Calculated properties

optB88-vdW//rev-vdW-DF2 predicts that CH$_3$CH(CH$_3$)OH* → CH$_3$CH(CH$_2$)OH* + H* on Rh(111) at a MeCp precoverage of 1.9 nm⁻² (periodic surface cell of 1.57 square nanometres) (remark: the same calculation in rev-vdW-DF2 missed its lab check on clean surfaces' barriers; it binds differently on the clean surface; the clean surface's cell may differ in width) has an energy of the transition state less that on the clean surface, both relative to the gas of 0.12 eV.